Relaxed structures from a DFT study of the gas-phase oxidative addition IrCl3 + Si2H6 → Ir(SiH3)2Cl3

They can include metastable forms and fragments. Learned potentials proposed many of the starting structures.

A free molecule (3 Cl, 6 H, 1 Ir and 2 Si atoms, singlet), relaxed in ωB97X-D3(BJ):
12
pbc="F F F"
Ir -0.771 1.107 0.158
Cl 0.841 2.386 0.994
Cl -2.888 0.345 0.511
Cl -1.379 0.882 -2.005
Si 1.203 0.304 -0.963
H 2.35 0.154 -0.044
H 1.526 1.297 -2.007
H 0.87 -1.023 -1.528
Si -0.506 -1.05 1.061
H -1.017 -0.959 2.448
H -1.176 -2.084 0.25
H 0.945 -1.358 1.124

A free molecule (3 Cl, 6 H, 1 Ir and 2 Si atoms, triplet), relaxed in ωB97X-D3(BJ):
12
pbc="F F F"
Ir 0.189 -1.297 0.232
Cl 2.395 -1.098 -0.13
Cl -1.648 -1.389 1.519
Cl -0.431 -2.641 -1.524
Si -0.571 0.277 -1.355
H 0.288 0.156 -2.548
H -1.995 -0.007 -1.617
H -0.46 1.665 -0.84
Si 0.489 0.824 1.349
H 1.475 1.703 0.69
H -0.777 1.537 1.609
H 1.046 0.268 2.614

A free molecule (3 Cl, 6 H, 1 Ir and 2 Si atoms, singlet), relaxed in ωB97X-D3(BJ):
12
pbc="F F F"
Ir 0.076 -0.334 0.729
Cl 0.302 -1.301 2.833
Cl -2.022 0.551 1.302
Cl 2.166 -1.175 0.063
Si -0.75 -0.916 -1.234
H -0.688 -1.812 0.201
H 0.032 -1.596 -2.284
H -2.155 -0.699 -1.628
Si 0.594 1.586 -0.227
H 1.888 1.848 -0.884
H 0.852 1.084 1.374
H -0.295 2.763 -0.244
